Calculations on the initial uptake of tricarbonyl(cycloheptatriene)molybdenum after the inhibitor aniline (100 Pa; a full layer wherever it stays) on bare molybdenum(110) versus amorphous SiO2, OH coverage 4.1 nm⁻² (precursor at 10 Pa) with transition-state theory on r²SCAN+rVV10 (no better than guessing on published processes) (remark: this method missed its lab check on sticking probabilities; first steps on ideal surfaces, not a film's selectivity; one patch of a glass that a learned potential made; the limits are for a further step that takes 1 s or no time; the slab has a lower form; this approach missed its lab check on selectivity; uptake on Mo(110) is rough; uptake on SiO2 may be too low) yield a lower estimate of log10 of the relative uptake rate, Mo(110) vs. SiO2, at T = 250 °C of -13.2, a lower estimate of log10 of the relative uptake rate, Mo(110) vs. SiO2, at T = 350 °C of -11.8, an upper limit of log10 of the uptake rate on Mo(110) over that on SiO2 at 250 °C of -10.5 and an upper limit of log10 of the uptake rate on Mo(110) over that on SiO2 at 350 °C of -7.5.